Computed values

a (001)-oriented SrCa2Te3 surface in Immm (6.8 Å film) was studied in HSE12+SOC, where its E_vac − E_CBM equals 2.86 eV.
Within r²SCAN+D4, a (100)-oriented Sr2CuGaO3S surface in P4/nmm (9.6 Å film) is found to have an E_vac − E_CBM of 2.73 eV.
a (010)-oriented K4ThO4 surface in C2/m (5.6 Å film) was studied in DFT (PBEsol), where its E_vac − E_CBM equals 1.64 eV.
Within MS-PBEl, a sheet of Nb2Mo3S7Se3 (remark: doubtful) is found to have an E_vac − E_CBM of 5.70 eV.
a (11-20)-oriented CdHgSeTe surface in R3m (4.5 Å film) was studied in DFT (PBEsol), where its E_vac − E_CBM equals 3.86 eV.
Within vdW-DF-cx, the (100) surface of CdZn2S3 in Imm2 (9.7 Å film) is found to have an E_vac − E_CBM of 4.08 eV.
Within r2SCAN meta-GGA, a (11-20)-oriented Pb2CdSTe2 surface in P-3m1 (10.8 Å film) is found to have an E_vac − E_CBM of 3.70 eV.
a (11-20)-oriented CuPt-ordered In2PAs surface in R3m (4.2 Å film) was studied in DFT (PBEsol), where its E_vac − E_CBM equals 3.65 eV.
a (100)-oriented BeZnSn2As4 surface in I-4 (5.7 Å film) was studied in HSE06 hybrid DFT, where its E_vac − E_CBM equals 3.91 eV.
a (11-20)-oriented ZnInAsTe surface in R3m (8.6 Å film) was studied in DFT-LDA, where its E_vac − E_CBM equals 4.11 eV.
a (001)-oriented Mg2BN2Br surface in C2/c (12.2 Å film) was studied in TASK, where its E_vac − E_CBM equals 0.85 eV.
Within HISS+SOC, a (010)-oriented film of Tl2Se5 (about 12 Å thick) is found to have an E_vac − E_CBM of 4.19 eV.
Within PBEsol+D3, a (100)-oriented Cs2MgI4 surface in I4/mmm (14.5 Å film) is found to have an E_vac − E_CBM of 2.75 eV.
A 2D sheet of BiRhBr6 in C2 (2 layers) was studied in DFT-LDA, where its E_vac − E_CBM equals 5.08 eV.
The (0001) surface of Sn in P63/mmc (7.6 Å film, hydrogen-capped) was studied in DFT (PBEsol), where its E_vac − E_CBM equals 4.36 eV.
a (010)-oriented PbGe2F6 surface in C2/m (13.9 Å film) was studied in r2SCAN meta-GGA, where its E_vac − E_CBM equals 2.22 eV.
Within HSE06 hybrid DFT, a (110)-oriented Mg2STe surface in I-42d (10.7 Å film) is found to have an E_vac − E_CBM of 2.93 eV.
Within vdW-DF2, a (110)-oriented film of HgZnS2 (about 8 Å thick (on the ordered crystal's own axes)) is found to have an E_vac − E_CBM of 4.81 eV.
A 2D sheet of Sb2SeTe2 in P2/m (2 layers) was studied in DFT-LDA, where its E_vac − E_CBM equals 4.83 eV.
a (10-10)-oriented AlSiO3 surface in P-31m (4.1 Å film) was studied in r2SCAN meta-GGA, where its E_vac − E_CBM equals 2.21 eV.
Within mBEEF, a (11-20)-oriented RbHgBiBr6 surface in P312 (14.6 Å film) is found to have an E_vac − E_CBM of 4.30 eV.
The (11-20) surface of SrZn2P2 in P-3m1 (4.0 Å film) was studied in HLE16, where its E_vac − E_CBM equals 2.73 eV.
A neutral platinum vacancy (V_Pt) in a sheet of PtTeCl2 (32-atom cell) was studied in r2SCAN meta-GGA (remark: doubtful), where its E_vac − E_CBM equals 5.61 eV.
The (110) surface of MgGa2GeO6 in C2/c (12.9 Å film) was studied in r²SCAN+D3(BJ), where its E_vac − E_CBM equals 4.73 eV.
The (100) surface of In4GaAsSb4 in I-4m2 (6.7 Å film) was studied in BEEF-vdW, where its E_vac − E_CBM equals 4.56 eV.
A neutral Te-on-S antisite (site 4 of 4) in a sheet of W2MoS4Te2 (27-atom cell) was studied in r2SCAN meta-GGA (remark: doubtful), where its E_vac − E_CBM equals 3.36 eV.
Within HISS, a (11-20)-oriented Al4NP3 surface in R3m (5.5 Å film) is found to have an E_vac − E_CBM of 4.60 eV.
The (100) surface of MgCd2O3 in Cmc21 (5.3 Å film) was studied in HSE06 hybrid DFT, where its E_vac − E_CBM equals 3.65 eV.
Within sX-LDA, a (110)-oriented Li2O surface in P42/mnm (9.1 Å film) is found to have an E_vac − E_CBM of 1.08 eV.
Within DFT (PBEsol), the (10-10) surface of Na3Sr3Sb2Bi in P-62m (14.2 Å film) is found to have an E_vac − E_CBM of 2.42 eV.
A neutral hydrogen vacancy (V_H) in a sheet of H2Cd2O3 (28-atom cell) was studied in HISS (remark: doubtful), where its E_vac − E_CBM equals 3.18 eV.
a (010)-oriented Rb2CdO2 surface in Pbcn (9.5 Å film) was studied in r2SCAN meta-GGA, where its E_vac − E_CBM equals 1.71 eV.